Calculated properties

Task: estimate the DFT-PBE result for Tb10Mn6In3Al in R3.
Answer: E_f 0.01 eV/atom

Q: What does DFT-r2SCAN give for ordered Hf₁.₅Ti₁.₅C₂ in P3m1?
A: The E_f is -0.86 eV/atom.

Task: estimate the DFT-PBEsol result for LaYCo₄Au₄As₄ in Pm.
Answer: E_f -0.35 eV/atom

Q: What does MACE-MPA-0 (machine-learned potential) give for KLaZr₂O₆ in P4/mmm?
A: The E_f is -3.30 eV/atom.

Q: What does DFT-PBEsol give for BP in P63/mmc?
A: The E_f is 0.68 eV/atom.
Experimentally, BP (cubic, F-43m) has a formation enthalpy of -115.5 kJ/mol (298 K).

Q: What does DFT-PBE give for ordered Hf₀.₅Zr₀.₅S₂ in Pmmn?
A: The E_f is -1.34 eV/atom.

Q: What does DFT (LDA) give for NbSnTe₄ in P3m1 (remark: doubtful: it includes the strain energy of another functional's geometry)?
A: The E_f is -0.15 eV/atom.

Q: What does DFT-PBEsol give for BaZrGe2Si2 in Imm2 (remark: doubtful: it includes the strain energy of another functional's geometry)?
A: The E_f is -0.38 eV/atom.

Task: estimate the DFT-PBE result for HfSiC₂ in P6₃mc.
Answer: E_f -0.09 eV/atom

Task: estimate the SevenNet-l3i5 (machine-learned potential) result for Ca₂PbSnO₆ in P4/mmm.
Answer: E_f -1.75 eV/atom

Task: estimate the DFT-PBE result for ordered In₀.₇₅Al₀.₂₅As in Cc.
Answer: E_f -0.29 eV/atom

Task: estimate the DFT-r2SCAN result for La₃Pt₃Sb₄ in I4̄3d.
Answer: E_f -1.20 eV/atom

Task: estimate the DFT-PBE result for ordered Cd₀.₇₅Hg₀.₂₅S₀.₇₅Se₀.₂₅ in P3m1.
Answer: E_f -0.50 eV/atom

Q: What does DFT-r2SCAN give for CdSc₂O₄ in I4̄?
A: The E_f is -2.82 eV/atom.

Task: estimate the PET-MAD-S 1.6 (machine-learned potential) result for Cs₂WTlF₆ in Fm3̄m.
Answer: E_f -2.39 eV/atom

Task: estimate the DFT-r2SCAN result for HfSn₂SiO₈ in C2/m.
Answer: E_f -2.56 eV/atom

Q: What does DFT-PBEsol give for Li2TaNbO6 in C2/m (remark: doubtful: it includes the strain energy of another functional's geometry)?
A: The E_f is -2.63 eV/atom.

Q: What does DFT-PBE give for BaAl₂ZrO₆ in R32 (remark: doubtful: it includes the strain energy of another functional's geometry)?
A: The E_f is -2.81 eV/atom.

Task: estimate the DFT (LDA) result for MgZnF4 in P-421m (remark: doubtful: it includes the strain energy of another functional's geometry).
Answer: E_f -3.14 eV/atom

Task: estimate the DFT-r2SCAN result for TaW2SnSe3S5 in P3m1 (remark: doubtful: it includes the strain energy of another functional's geometry).
Answer: E_f -0.62 eV/atom

Q: What does DFT-PBEsol give for Hg₆SeTe₅ in Cmmm?
A: The E_f is -0.07 eV/atom.

Task: estimate the DFT-r2SCAN result for TaWTi in P3m1 (remark: doubtful: it includes the strain energy of another functional's geometry).
Answer: E_f 0.33 eV/atom

Q: What does DFT (LDA) give for Sc₄In₃YN₈ in Pm (remark: doubtful: it includes the strain energy of another functional's geometry)?
A: The E_f is -1.43 eV/atom.

Task: estimate the PET-OMat-S (machine-learned potential) result for ZnMnTe₂ in Pmmm.
Answer: E_f -0.14 eV/atom